Simulation summary

With MACE-MPA-0+D3(BJ) (machine-learned potential), we obtain for K₄NiP₂S₈ (P1̄, No. 2) a lowest q = 0 optical phonon frequency ν_opt (minus sign if imaginary) of 27.82 cm⁻¹.
Calculations on Cs4BeAs2 (R-3m) with r2SCAN+D3(BJ)-ATM yield a lowest q = 0 optical phonon frequency ν_opt (minus sign if imaginary) of 32.01 cm⁻¹, a mean electronic dielectric constant ε_∞ of 4.602 and an orientationally averaged refractive index in the long-wavelength limit of 2.145.
With r2SCAN meta-GGA, we obtain for Zn₈PdPt (P4/m, No. 83) a lowest q = 0 optical phonon frequency ν_opt (minus sign if imaginary) of 89.01 cm⁻¹.
Calculations on Al₂AsPSe₆Te₂ (P1, No. 1) (using the Ga₂AsPSe₆Te₂ cell parameters) with DFT (PBEsol) yield a lowest q = 0 optical phonon frequency ν_opt (minus sign if imaginary) of 32.01 cm⁻¹.
Calculations on Cd₄Zn₃S₅Te₂ (R3m, No. 160) (-1% (0001) biaxial strain) with r2SCAN meta-GGA yield a lowest q = 0 optical phonon frequency ν_opt (minus sign if imaginary) of 16.88 cm⁻¹.
Calculations on NbRuSi₂ (P4/nmm, No. 129) with HSE12s yield a lowest q = 0 optical phonon frequency ν_opt (minus sign if imaginary) of 123.3 cm⁻¹.
Calculations on Zr4PdAg (Cmmm) with MACE-MPA-0 (machine-learned potential) yield a lowest q = 0 optical phonon frequency ν_opt (minus sign if imaginary) of 57.94 cm⁻¹.
Calculations on Zr₂MoSe₃Te₃ (P3m1, No. 156) with r2SCAN+rVV10 yield a lowest q = 0 optical phonon frequency ν_opt (minus sign if imaginary) of 22.27 cm⁻¹.